Simulation summary

crystal, system, theory, remark, result
the gas-phase reaction Mo(CO)5(CNMe) → Mo(CO)4(CNMe) + CO, CNMe: methyl isocyanide, a collision-limit estimate on PBE0-D3(BJ), not checked against measurements, log10 of the upper-bound first-order rate constant (s⁻¹) in the high-pressure limit at 200 °C -0.3; log10 of the upper-bound first-order rate constant (s⁻¹) in the high-pressure limit at 300 °C 3.0; log10 of the upper-bound first-order rate constant (s⁻¹) in the high-pressure limit at 400 °C 5.3
the gas-phase reaction [InMe2Cl]2 → 2 InMe2Cl, -, a collision-limit estimate on ωB97M-V//PBE0-D3(BJ), not checked against measurements, log10 of the upper-bound first-order rate constant (s⁻¹) in the high-pressure limit at 200 °C 3.9; log10 of the upper-bound first-order rate constant (s⁻¹) in the high-pressure limit at 300 °C 6.5; log10 of the upper-bound first-order rate constant (s⁻¹) in the high-pressure limit at 400 °C 8.3
the gas-phase reaction [GaH2Me]2 → 2 GaH2Me, -, a collision-limit estimate on CCSD(T)//PBE0-D3(BJ), not checked against measurements, log10 of the upper-bound first-order rate constant (s⁻¹) in the high-pressure limit at 200 °C 7.0; log10 of the upper-bound first-order rate constant (s⁻¹) in the high-pressure limit at 300 °C 9.0; log10 of the upper-bound first-order rate constant (s⁻¹) in the high-pressure limit at 400 °C 10.4
gas-phase reaction MgCpMe → MgCp + Me, -, a collision-limit estimate on CCSD(T)//PBE0-D3(BJ), not checked against measurements, log10 of the upper-bound first-order rate constant (s⁻¹) in the high-pressure limit at 200 °C -12.6; log10 of the upper-bound first-order rate constant (s⁻¹) in the high-pressure limit at 300 °C -7.4; log10 of the upper-bound first-order rate constant (s⁻¹) in the high-pressure limit at 400 °C -3.7
gas-phase reaction YCl2(OMe) → YCl2 + OMe, -, a collision-limit estimate on PBE0-D3(BJ), not checked against measurements, log10 of the upper-bound first-order rate constant (s⁻¹) in the high-pressure limit at 200 °C -33.8; log10 of the upper-bound first-order rate constant (s⁻¹) in the high-pressure limit at 300 °C -24.7; log10 of the upper-bound first-order rate constant (s⁻¹) in the high-pressure limit at 400 °C -18.3
gas-phase reaction Zr(iPr)(OMe)3 → Zr(OMe)3 + iPr, -, a collision-limit estimate on r2SCAN-D4//PBE0-D3(BJ), not checked against measurements, log10 of the upper-bound first-order rate constant (s⁻¹) in the high-pressure limit at 300 °C -1.4; log10 of the upper-bound first-order rate constant (s⁻¹) in the high-pressure limit at 400 °C 1.7
the gas-phase reaction Zr(tBu)(OMe)3 → Zr(OMe)3 + tBu, -, a collision-limit estimate on r2SCAN-D4//PBE0-D3(BJ), not checked against measurements, log10 of the upper-bound first-order rate constant (s⁻¹) in the high-pressure limit at 300 °C -0.1
gas-phase reaction Sn(OAc)2 → Sn(OAc) + OAc, -, a collision-limit estimate on ωB97M-V//PBE0-D3(BJ), not checked against measurements, log10 of the upper-bound first-order rate constant (s⁻¹) in the high-pressure limit at 200 °C -26.6; log10 of the upper-bound first-order rate constant (s⁻¹) in the high-pressure limit at 300 °C -18.6; log10 of the upper-bound first-order rate constant (s⁻¹) in the high-pressure limit at 400 °C -13.0
gas-phase reaction HfF(OMe)3 → HfF(OMe)2 + OMe, -, a collision-limit estimate on CCSD(T)//PBE0-D3(BJ), not checked against measurements, log10 of the upper-bound first-order rate constant (s⁻¹) in the high-pressure limit at 200 °C -36.0; log10 of the upper-bound first-order rate constant (s⁻¹) in the high-pressure limit at 300 °C -26.3; log10 of the upper-bound first-order rate constant (s⁻¹) in the high-pressure limit at 400 °C -19.4
gas-phase reaction WOF4(AsH3) → WOF4 + AsH3, -, a collision-limit estimate on r2SCAN-D4//PBE0-D3(BJ), not checked against measurements; at the collision or kT/h limit, log10 of the upper-bound first-order rate constant (s⁻¹) in the high-pressure limit at 200 °C 13.0
the gas-phase reaction GaMe2(SiCl3) → GaMe2 + SiCl3, -, a collision-limit estimate on ωB97M-V//PBE0-D3(BJ), not checked against measurements, log10 of the upper-bound first-order rate constant (s⁻¹) in the high-pressure limit at 200 °C -14.8; log10 of the upper-bound first-order rate constant (s⁻¹) in the high-pressure limit at 300 °C -8.9; log10 of the upper-bound first-order rate constant (s⁻¹) in the high-pressure limit at 400 °C -4.8
gas-phase reaction V(NtBu)(OMe)3 → V(NtBu)(OMe)2 + OMe, -, a collision-limit estimate on ωB97M(2)//PBE0-D3(BJ), not checked against measurements, log10 of the upper-bound first-order rate constant (s⁻¹) in the high-pressure limit at 200 °C -21.8; log10 of the upper-bound first-order rate constant (s⁻¹) in the high-pressure limit at 300 °C -14.5; log10 of the upper-bound first-order rate constant (s⁻¹) in the high-pressure limit at 400 °C -9.3
gas-phase reaction AlMeCl2(NCMe) → AlMeCl2 + MeCN, NCMe: acetonitrile, a collision-limit estimate on r2SCAN-D4//PBE0-D3(BJ), not checked against measurements, log10 of the upper-bound first-order rate constant (s⁻¹) in the high-pressure limit at 200 °C 6.2; log10 of the upper-bound first-order rate constant (s⁻¹) in the high-pressure limit at 300 °C 8.2; log10 of the upper-bound first-order rate constant (s⁻¹) in the high-pressure limit at 400 °C 9.5
gas-phase reaction Hf(hmds)(OMe)3 → Hf(OMe)3 + hmds, hmds: bis(trimethylsilyl)amido, a collision-limit estimate on ωB97M(2)//PBE0-D3(BJ), not checked against measurements, log10 of the upper-bound first-order rate constant (s⁻¹) in the high-pressure limit at 200 °C -31.2; log10 of the upper-bound first-order rate constant (s⁻¹) in the high-pressure limit at 300 °C -22.0; log10 of the upper-bound first-order rate constant (s⁻¹) in the high-pressure limit at 400 °C -15.6
gas-phase reaction [InMe2(OtBu)]2 → 2 InMe2(OtBu), -, a collision-limit estimate on r2SCAN-D4//PBE0-D3(BJ), not checked against measurements, log10 of the upper-bound first-order rate constant (s⁻¹) in the high-pressure limit at 200 °C -3.4; log10 of the upper-bound first-order rate constant (s⁻¹) in the high-pressure limit at 300 °C 0.7; log10 of the upper-bound first-order rate constant (s⁻¹) in the high-pressure limit at 400 °C 3.6
gas-phase reaction Ag(iPr-amd) → Ag + iPr-amd, "iPr-amd: N,N'-diisopropylacetamidinato", a collision-limit estimate on ωB97M-V//PBE0-D3(BJ), not checked against measurements, log10 of the upper-bound first-order rate constant (s⁻¹) in the high-pressure limit at 300 °C -1.9; log10 of the upper-bound first-order rate constant (s⁻¹) in the high-pressure limit at 400 °C 1.0